DFT results

gas-phase dissociative ionization e⁻ + InMe2(GeH3) → InMe2⁺ + GeH3 + 2 e⁻
functional: CCSD(T)//ωB97X-D3(BJ)
remark: not checked against measurements
thermochemical threshold at 0 K: 8.50 eV

dissociative ionization of gaseous BH2(NH2) into BH(NH2) + H⁺ + 2 e⁻ by electron impact
functional: B2GP-PLYP-D3(BJ)//ωB97X-D3(BJ)
remark: not checked against measurements
thermochemical threshold at 0 K: 18.02 eV

Cl⁻ formation from gaseous MoFCl2 by electron-induced ion-pair dissociation, leaving MoFCl⁺
functional: r²SCAN-D4//ωB97X-D3(BJ)
remark: not checked against measurements
thermochemical threshold at 0 K: 9.20 eV

gas-phase negative ion formation via e⁻ + InClI2 → InI2 + Cl⁻
functional: r²SCAN-D4//ωB97X-D3(BJ)
remark: not checked against measurements
thermochemical threshold at 0 K: -0.02 eV

electron ionization of gaseous W(CO)(N2) with neutral loss of W(CO) to leave N2⁺ and 2 free electrons
functional: B2GP-PLYP-D3(BJ)//ωB97X-D3(BJ)
remark: not checked against measurements; a ground state's spin is unsure
thermochemical threshold at 0 K: 16.42 eV

gas-phase ion-pair formation e⁻ + WOCl4(PMe3) → WOCl3(PMe3)⁺ + Cl⁻ + e⁻
functional: r²SCAN-D4//ωB97X-D3(BJ)
remark: not checked against measurements
thermochemical threshold at 0 K: 5.98 eV

the gas-phase ion-pair formation e⁻ + Sn(OMe)2 → Sn(OMe)⁺ + OCH3⁻ + e⁻
functional: r²SCAN-D4//ωB97X-D3(BJ)
remark: not checked against measurements
thermochemical threshold at 0 K: 8.45 eV

the gas-phase dissociative ionization e⁻ + CuCp(CNMe) → Cu(CNMe) + Cp⁺ + 2 e⁻, CNMe: methyl isocyanide
functional: PBE0-D3(BJ)//ωB97X-D3(BJ)
remark: not checked against measurements
thermochemical threshold at 0 K: 11.91 eV

the gas-phase ion-pair formation e⁻ + SiMe2(NMe2)2 → SiMe(NMe2)2⁺ + CH3⁻ + e⁻
functional: CCSD(T)//ωB97X-D3(BJ)
remark: not checked against measurements
thermochemical threshold at 0 K: 8.95 eV

F⁻ formation from gaseous VOF3 by electron-induced ion-pair dissociation, leaving VOF2⁺
functional: ωB97M-V//ωB97X-D3(BJ)
remark: not checked against measurements
thermochemical threshold at 0 K: 11.92 eV

gas-phase dissociative ionization e⁻ + Nb(OEt) → Nb + OEt⁺ (rearranged) + 2 e⁻
functional: B2GP-PLYP-D3(BJ)//ωB97X-D3(BJ)
remark: not checked against measurements
thermochemical threshold at 0 K: 10.61 eV

gas-phase dissociative electron attachment e⁻ + TiCl(OMe)2 → TiCl(OMe) + OCH3⁻
functional: B2GP-PLYP-D3(BJ)//ωB97X-D3(BJ)
remark: not checked against measurements
thermochemical threshold at 0 K: 3.15 eV